Computed values

[DFT-PBE] FePtNi (space group P3m1), (11-20) surface, 6.7 Å film: work function = 4.63 eV
[DFT (LDA)] ZnMg3S4 (space group P4/mmm), (110)-oriented surface, 5.1 Å thick: E_surf = 0.48 J m⁻²
[DFT-PBEsol] Si3Ge3N8 (space group C2): bulk modulus B_0 = 229 GPa
[PET-OMat-S (machine-learned potential)] AlGaO3 (space group R-3), neutral interstitial aluminum (Al_i), 40-atom host supercell, chemical potentials taken from the elemental phases: defect formation enthalpy ΔH_f = 4.05 eV
[DFT-r2SCAN] BaPd2SbBi (space group Pmm2): electronic DOS in a window of about ±0.4 eV centered on the Fermi energy = 0.498 states/eV per atom
[optB88-vdW] Ag3Cu2AuIn2 (space group Pmm2): electronic DOS in a window of about ±0.4 eV centered on the Fermi energy = 0.297 states/eV per atom, alloy formation enthalpy from the Pmm2 parent compounds Ag3Cu3In2 and Ag3Au3In2 = -3.578 meV/atom
[MACE-MPA-0 (machine-learned potential)] B27 titanium monosilicide, neutral vacancy on the titanium sublattice (VTi), Ti-rich environment, 32 atoms per supercell: defect formation enthalpy ΔH_f = 3.01 eV
[DFT-PBEsol] corundum V2O3 (space group R-3c) (remark: doubtful): electronic DOS in a window of about ±0.2 eV centered on the Fermi energy = 0.303 states/eV per atom, spin polarisation near the Fermi level = 19.78 %
[DFT-PBEsol] Fe3Mn (space group P-6m2), (11-20)-oriented surface, 7.3 Å thick (remark: doubtful): work function = 4.53 eV
[DFT-r2SCAN] Al3Cu4AgPt2 (space group Cm), (010)-oriented surface, 4.2 Å thick (remark: doubtful: it includes the strain energy of another functional's geometry): E_surf = 1.36 J m⁻²
[revTPSS] CsCNS (space group Pnma), (100) surface, 15.9 Å film: electron affinity χ = 1.02 eV
[DFT-PBEsol] FeCoPtNi (space group Pmmm), Al substituting for Ni, 25% Al: electronic DOS in a window of about ±0.4 eV centered on the Fermi energy = 0.865 states/eV per atom, spin polarisation near the Fermi level = -47.26 %, total magnetization of the cell = 20.6 Bohr magnetons, maximum site-projected spin moment = 2.818 Bohr magnetons